First-principles data

F1 Ga1 K2 O2 (space group P-3m1)
functional: DFT-LDA
remark: doubtful: it includes the strain energy of another functional's geometry
heat of formation: -2.3 eV atom⁻¹

KNa2AsO4 (space group I-42m)
functional: HSE06 hybrid DFT
heat of formation: -1.8 eV atom⁻¹

MgNb2Rh3 (space group P4/mmm)
functional: HSE06 hybrid DFT
heat of formation: -0.6 eV atom⁻¹

Au1 N1 Sr2 (space group R-3m)
functional: DFT (PBEsol)
heat of formation: -0.6 eV atom⁻¹

As1 Cu1 Mg1 P1 Y1 (space group Cm)
functional: r2SCAN meta-GGA
heat of formation: -1.0 eV atom⁻¹

Cd1 Hf1 N2 (space group R-3m)
functional: r2SCAN meta-GGA
heat of formation: -0.9 eV atom⁻¹

Ir1 Si2 Ti2 (space group P4/mbm)
functional: MS-B86bl
heat of formation: -0.9 eV atom⁻¹

Pb5Se4Te (space group R-3m)
functional: OFR2
remark: doubtful: it includes the strain energy of another functional's geometry
heat of formation: -0.6 eV atom⁻¹